Calculated properties

| Compound | Space group | Case | Method | Remark | E_form [eV per atom] | expt. |
|---|---|---|---|---|---|---|
| Ta2W2Mo | I4mm | - | PBEsol | doubtful: it includes the strain energy of another functional's geometry | -0.12 | - |
| rock-salt AgCl | Fm-3m | - | PBEsol | - | -0.42 | formation enthalpy -0.6587 eV/atom (298 K) |
| InGa3Al2Sb6 | P3m1 | - | r2SCAN | - | -0.22 | - |
| Al4P2AsSb | R3m | - | LDA | doubtful: it includes the strain energy of another functional's geometry | -0.39 | - |
| VF4 | P2_1/c | free-standing 2D crystal, 1-layer-thick film | r²SCAN+D3(BJ) | - | -3.05 | - |
| In3Se2S | Cm | - | PET-OMAD-S+D3(BJ) (machine-learned potential) | - | -0.48 | - |
| ScAlN2 | C2/m | - | WC | doubtful: it includes the strain energy of another functional's geometry | -1.62 | - |
| TiNbSi4 | Amm2 | - | PBE | doubtful: it includes the strain energy of another functional's geometry | -0.48 | - |
| Ta5As4 | I4/m | - | PET-OMAD-S (machine-learned potential) | - | -0.56 | - |
| Zn3CdO4 | Pm-3m | - | optB88-vdW | - | -1.60 | - |
| PbGe5 | C2/m | - | PBE | - | 0.15 | - |
| CaGa4O7 | C2/c | - | WC | doubtful: it includes the strain energy of another functional's geometry | -2.10 | - |
| Si3Ge | P3m1 | - | PBEsol | - | 0.02 | - |
| Nb2AsP | Imm2 | - | LDA | - | -0.95 | - |
| TiPI | P3m1 | sheet, 1 layer | r2SCAN | doubtful: it includes the strain energy of another functional's geometry | -0.74 | - |
| Sc3In2N5 | C2/m | - | PBE | doubtful: it includes the strain energy of another functional's geometry | -1.02 | - |